1. initially bare hexagonal La2O3(0001) after adsorption of 3.3 HBr per nm², surface area of 1.20 nm² per cell: rev-vdW-DF2//r2SCAN+rVV10 (remark: a rebuilt layer, which a real surface needn't reach) ΔV_vac relative to the unmodified surface, referenced to the bulk-like potential in the slab interior 0.73 eV